| Crystal | Space group | System | Method | Remark | Result |
|---|---|---|---|---|---|
| clean InP(110) surface with an adsorbed Co_2 cluster | - | lowest-energy isomer located, incl. any surface reaction | HSE06+D3(BJ)//r2SCAN+rVV10 | the same calculation in r2SCAN+rVV10 missed its lab check; an atom lies within the surface; it reacts with the surface, and a lower structure may well be missing; the program warned about an electronic state | binding energy per atom against isolated adatoms (positive if bound) 0.55 eV; binding energy per atom against free atoms (positive if bound) 2.65 eV |
| pristine CoSi₂(111) terminated by a complete Si–Co–Si triple layer | - | Ga atom (in C4H10Ga; bonded to 2 C, and to Co and Si of the surface) of reacted GaEt3 (split into C4H10Ga (on Co and Si) and C2H5 (on Si)), coverage 0.91 × 10¹⁴ cm⁻² | RPBE ΔSCF on r2SCAN+rVV10 geometries | not checked against measurements; other products may be lower | core-level Ga 2p3/2 binding-energy shift (relative to Ga bonded to 3 C in gaseous GaEt3, after adding the adsorbate-free surface's work function) -1.69 eV |
| the reaction HCO* → CH* + O* on Si-terminated Mo3Si(110) | - | - | optB88-vdW//rev-vdW-DF2 | the same calculation in rev-vdW-DF2 missed its lab check | activation barrier from the adsorbed reactant 0.40 eV |
| TaN | P6̄m2 | free-standing 0.99 nm diameter [10-10] nanowire, wire stoichiometry Ta₁₈N₁₈, 36 atoms in the 1D unit cell | RPBE on rescaled r2SCAN geometries | another spin state competes | largest atomic magnetic moment 0.37 μB; lowest atomic magnetic moment (negative if opposed to the largest) -0.12 μB; net sum of the atomic magnetic moments (per 36-atom cell) 0.56 μB |
| bare Ru(0001) versus amorphous SiO2 with 4.1 OH per nm² | - | initial uptake of (ethylcyclopentadienyl)(pyrrolyl)ruthenium after the inhibitor bis(dimethylamino)dimethylsilane (100 Pa; a layer with a one-molecule gap in each cell wherever it stays), precursor at 10 Pa | transition-state theory on optB88-vdW//r2SCAN+rVV10 (no better than guessing on published processes) | r2SCAN+rVV10 missed its lab check on sticking probabilities; first steps on ideal surfaces, not a film's selectivity; one patch of a glass that a learned potential made; the slab has a lower form; this approach missed its lab check on selectivity; uptake on Ru(0001) is rough; uptake on SiO2 is rough | log10 of the uptake rate on Ru(0001) over that on SiO2 (350 °C) 3.6 |
| wurtzite-type GaN with lutetium substituted on 16.7% of the cation sites | - | fully relaxed, single Ga₄₀Lu₈N₄₈ SQS | DFT-HSE06 | the same calculation in r2SCAN+rVV10 missed its lab check | optical permittivity perpendicular to c 5.29; optical permittivity along c 5.42 |
| diamond cubic Si | - | Ga–F defect pair (Ga_Si–Fᵢ), charge 0, atom: Si with 1 F at 1.66 Å and 3 Si at 2.33 Å, 1.7 Å from the defect | HSE06 ΔSCF on r2SCAN geometries | such values missed their lab check; one k-point can split like atoms by about 0.3 eV; the frozen core may make Si's shifts 10 to 20% too large | core-level Si 2p binding-energy shift (relative to the perfect crystal) 1.15 eV |
| gaseous Cu(hfac)2 | - | 10 Pa in 100 Pa of N2, hfac: hexafluoroacetylacetonate | unimolecular rate theory on ωB97M-V//PBE0-D3(BJ) | this method missed its lab check on main-group rates | log10 of an upper bound on the total one-step unimolecular decomposition rate in s⁻¹ (100 °C) -20.9; log10 of an upper bound on the total one-step unimolecular decomposition rate in s⁻¹ (200 °C) -12.0; log10 of an upper bound on the total one-step unimolecular decomposition rate in s⁻¹ (300 °C) -6.1; log10 of an upper bound on the total one-step unimolecular decomposition rate in s⁻¹ (400 °C) -2.0; temperature at which an upper bound on the total one-step unimolecular decomposition rate reaches 0.01 s⁻¹ 400 °C |